First-principles data

intermetallic RuAl2 (I4/mmm, #139), +0.5% isotropic strain within the (001) plane by optB88-vdW (remark: without LO-TO splitting) => highest zone-center phonon 440 cm⁻¹
GaAlAsSb (R3m, #160), +2% [0001] uniaxial strain, lateral dimensions fixed by LDA => energy relative to the unstrained cell 3.681 meV/atom, uniaxial stress, positive in tension 2.438 GPa